First-principles data

Calculations on kesterite-type ZnCu2SiTe4 with HSE06 yield a formation energy per atom of -0.32 eV atom⁻¹.

With r2SCAN, we obtain for the (001) PdHfSi surface (Pnma) a work function of 4.26 eV.